First-principles data

Within PET-OMat-S (machine-learned potential), trigonal ordered Mg$_{0.25}$Cd$_{0.75}$Se$_{0.5}$Te$_{0.5}$ (space group P3m1) is found to have a frequency of the lowest Γ-point optical mode (negative values denote imaginary frequencies) of 15.85 cm⁻¹.
Within PBE, rhombohedral carborundum (space group R$\bar{3}$m) is found to have a frequency of the lowest Γ-point optical mode (negative values denote imaginary frequencies) of 199.1 cm⁻¹.
wurtzite gallium monoarsenide (space group P6$_{3}$mc) ((10$\bar{1}$0) biaxial strain, ε = -2%) was studied in PBEsol, where its frequency of the lowest Γ-point optical mode (negative values denote imaginary frequencies) equals 48.39 cm⁻¹.
tetragonal NaCuS (space group P4/nmm) was studied in PBEsol, where its frequency of the lowest Γ-point optical mode (negative values denote imaginary frequencies) equals 89.34 cm⁻¹.
Within MACE-MPA-0 (machine-learned potential), tetragonal P$_{2}$O$_{2}$Se (space group I4/mmm) is found to have a frequency of the lowest Γ-point optical mode (negative values denote imaginary frequencies) of -377.1 cm⁻¹.
trigonal Si$_{3}$Ge$_{2}$Sn (space group P3m1) ((0001)-plane biaxial strain: +1%, cell clamped out of plane) was studied in LDA, where its frequency of the lowest Γ-point optical mode (negative values denote imaginary frequencies) equals 59.97 cm⁻¹.
hcp copper was studied in PBE (remark: doubtful), where its frequency of the lowest Γ-point optical mode (negative values denote imaginary frequencies) equals 104.4 cm⁻¹.
Within PET-OMat-S (machine-learned potential), cadmium thiochromite thiospinel ((001) biaxial strain, ε = -0.5%) is found to have a frequency of the lowest Γ-point optical mode (negative values denote imaginary frequencies) of 86.75 cm⁻¹.
cubic Li$_{2}$PdAg (space group Fm$\bar{3}$m) was studied in r2SCAN, where its frequency of the lowest Γ-point optical mode (negative values denote imaginary frequencies) equals 110.1 cm⁻¹.
hexagonal ordered Si$_{0.5}$Sn$_{0.5}$ (space group P6$_{3}$mc) (under uniaxial strain of +1% in the [1$\bar{1}$00] direction) was studied in GFN1-xTB (tight binding), where its frequency of the lowest Γ-point optical mode (negative values denote imaginary frequencies) equals 24.62 cm⁻¹.
Within PET-OMat-S (machine-learned potential), monoclinic MgMnSeTe (space group Pm) is found to have a frequency of the lowest Γ-point optical mode (negative values denote imaginary frequencies) of 45.43 cm⁻¹.
titanium(III) nitride (-3.6% strain along the [111] axis, no transverse cell relaxation) was studied in MEAM (force field), where its frequency of the lowest Γ-point optical mode (negative values denote imaginary frequencies) equals 485.3 cm⁻¹.
wurtzite lithium chloride was studied in PBEsol, where its frequency of the lowest Γ-point optical mode (negative values denote imaginary frequencies) equals 72.40 cm⁻¹ and its mean electronic dielectric constant ε$_{∞}$ equals 2.540. Measurements on LiCl (phase not stated) find an electronic permittivity of 2.78 (4 K).
Within PBEsol, hexagonal BaAlSn (space group P$\bar{6}$m2) (keeping the BaAlGe lattice) is found to have a frequency of the lowest Γ-point optical mode (negative values denote imaginary frequencies) of -69.27 cm⁻¹.
Within r2SCAN+rVV10, InS (space group P-6m2) is found to have a frequency of the lowest Γ-point optical mode (negative values denote imaginary frequencies) of 23.11 cm⁻¹.
orthorhombic GaAl$_{2}$P$_{2}$As (space group Imm2) was studied in PBE, where its frequency of the lowest Γ-point optical mode (negative values denote imaginary frequencies) equals 100.3 cm⁻¹.
monoclinic Fe$_{3}$Pd (space group C2/m) was studied in MACE-MPA-0 (machine-learned potential), where its frequency of the lowest Γ-point optical mode (negative values denote imaginary frequencies) equals 82.23 cm⁻¹.
Within PET-OMat-S (machine-learned potential), tetragonal ordered PtGe$_{0.5}$Si$_{0.5}$ (space group P4mm) is found to have a frequency of the lowest Γ-point optical mode (negative values denote imaginary frequencies) of 63.76 cm⁻¹.
Within PET-MAD-S 1.6 (machine-learned potential), Te3MoO12 (space group P4/m) is found to have a frequency of the lowest Γ-point optical mode (negative values denote imaginary frequencies) of -142.8 cm⁻¹.
Within MACE-MPA-0 (machine-learned potential), tetragonal KLaGeO$_{4}$ (space group P4/nmm) is found to have a frequency of the lowest Γ-point optical mode (negative values denote imaginary frequencies) of 56.73 cm⁻¹.
rock salt sodium iodide (under uniaxial strain of -1.5% in the [111] direction) was studied in r2SCAN (remark: doubtful: differences from other cells or methods may come from unequal k-meshes, smearings or other settings), where its frequency of the lowest Γ-point optical mode (negative values denote imaginary frequencies) equals 113.9 cm⁻¹.
monoclinic Ta$_{2}$NbCN$_{2}$ (space group Pm) was studied in PET-OMat-S (machine-learned potential), where its frequency of the lowest Γ-point optical mode (negative values denote imaginary frequencies) equals 143.0 cm⁻¹.
Within PET-OMat-S (machine-learned potential), orthorhombic ordered Zr$_{0.25}$Ti$_{0.75}$Si$_{0.5}$Ge$_{0.5}$ (space group Pmm2) is found to have a frequency of the lowest Γ-point optical mode (negative values denote imaginary frequencies) of 24.31 cm⁻¹.
orthorhombic lead(II) zirconate (space group Amm2) (P = 1.5 GPa) was studied in PET-OMat-S (machine-learned potential), where its frequency of the lowest Γ-point optical mode (negative values denote imaginary frequencies) equals -66.42 cm⁻¹.